Simulation summary

HgF2 (Fm-3m, No. 225) was studied in PET-OMAD-S (machine-learned potential), where its polycrystalline longitudinal sound velocity equals 3.493 km s⁻¹, its polycrystalline shear wave velocity equals 0.864 km s⁻¹ and its Debye characteristic temperature from elastic data equals 121.4 K. Within PBEsol, Ti4MoWAl6 (C2/m) is found to have a polycrystalline longitudinal sound velocity of 6.338 km s⁻¹, a polycrystalline shear wave velocity of 3.398 km s⁻¹ and a Debye characteristic temperature from elastic data of 454.3 K. AuCu4Sn (F-43m, No. 216) was studied in PET-OMat-S (machine-learned potential), where its polycrystalline longitudinal sound velocity equals 3.805 km s⁻¹, its polycrystalline shear wave velocity equals 1.702 km s⁻¹ and its Debye characteristic temperature from elastic data equals 233.8 K. Within PBEsol, Y6InGa2P3 (C2/m) is found to have a polycrystalline longitudinal sound velocity of 4.832 km s⁻¹, a polycrystalline shear wave velocity of 2.716 km s⁻¹ and a Debye characteristic temperature from elastic data of 311.9 K. BaCaAuBi (F-43m, No. 216) was studied in PET-OMAD-S (machine-learned potential), where its polycrystalline longitudinal sound velocity equals 2.564 km s⁻¹, its polycrystalline shear wave velocity equals 1.112 km s⁻¹ and its Debye characteristic temperature from elastic data equals 119.6 K. RbKNaP (F-43m, No. 216) was studied in MACE-MPA-0 (machine-learned potential), where its polycrystalline longitudinal sound velocity equals 3.203 km s⁻¹, its polycrystalline shear wave velocity equals 1.198 km s⁻¹ and its Debye characteristic temperature from elastic data equals 133.0 K. Within PBEsol, TiTa2C2 (Immm, No. 71) is found to have a polycrystalline longitudinal sound velocity of 5.899 km s⁻¹, a polycrystalline shear wave velocity of 3.321 km s⁻¹ and a Debye characteristic temperature from elastic data of 474.2 K. Within PBEsol, Ti6HfAl (P-6m2) is found to have a polycrystalline longitudinal sound velocity of 5.413 km s⁻¹, a polycrystalline shear wave velocity of 2.707 km s⁻¹ and a Debye characteristic temperature from elastic data of 350.4 K. Within PET-OMat-S (machine-learned potential), LiTaPtZn (F-43m, No. 216) is found to have a polycrystalline longitudinal sound velocity of 4.443 km s⁻¹, a polycrystalline shear wave velocity of 2.315 km s⁻¹ and a Debye characteristic temperature from elastic data of 314.6 K. Al3AsSb2 (Imm2, No. 44) was studied in PBEsol, where its polycrystalline longitudinal sound velocity equals 4.968 km s⁻¹, its polycrystalline shear wave velocity equals 2.784 km s⁻¹ and its Debye characteristic temperature from elastic data equals 307.9 K. Within LDA, HgMg3Te2Se2 (Amm2) is found to have a polycrystalline longitudinal sound velocity of 3.603 km s⁻¹, a polycrystalline shear wave velocity of 1.672 km s⁻¹ and a Debye characteristic temperature from elastic data of 182.4 K. TaNb3V (Cm, No. 8) was studied in PBEsol, where its polycrystalline longitudinal sound velocity equals 4.808 km s⁻¹, its polycrystalline shear wave velocity equals 1.872 km s⁻¹ and its Debye characteristic temperature from elastic data equals 247.3 K. Within MACE-MPA-0 (machine-learned potential), AlIn2GaPSb3 (Pm) is found to have a polycrystalline longitudinal sound velocity of 3.876 km s⁻¹, a polycrystalline shear wave velocity of 2.044 km s⁻¹ and a Debye characteristic temperature from elastic data of 217.4 K. NaAg3TiS4 (P-43m) was studied in PET-OMat-S (machine-learned potential), where its polycrystalline longitudinal sound velocity equals 3.579 km s⁻¹, its polycrystalline shear wave velocity equals 1.762 km s⁻¹ and its Debye characteristic temperature from elastic data equals 202.4 K. Within PBEsol, Ta5NbN6 (P-62m) is found to have a polycrystalline longitudinal sound velocity of 6.784 km s⁻¹, a polycrystalline shear wave velocity of 3.963 km s⁻¹ and a Debye characteristic temperature from elastic data of 598.7 K. Within PBEsol, Pd5PtAg2 (P2/m, No. 10) is found to have a polycrystalline longitudinal sound velocity of 4.523 km s⁻¹, a polycrystalline shear wave velocity of 2.100 km s⁻¹ and a Debye characteristic temperature from elastic data of 285.2 K.